Computed values

InAlAsSb (space group R3m, no. 160), Si(As), 25% Si-doped | PBE+D3(BJ) | mean density of states in a window of roughly ±0.4 eV centred on E_F 0.475 states/eV per atom
Pt₃Ag₂ (space group C2/m, no. 12), Cd(Ag), 12.5% Cd-doped | GGA-PBEsol | mean density of states in a window of roughly ±0.4 eV centred on E_F 0.824 states/eV per atom
half-Heusler MnPtSb, neutral Pt(Sb), calculated in a cell of 24 atoms | WC | mean density of states in a window of roughly ±0.4 eV centred on E_F 0.401 states/eV per atom | spin polarization near E_F 11.78 % | cell spin magnetic moment 32.53 Bohr magnetons | highest spin magnetic moment among all atomic sites 3.965 Bohr magnetons
Zr₂ScN₃ (space group Immm, no. 71) | WC | mean density of states in a window of roughly ±0.4 eV centred on E_F 0.260 states/eV per atom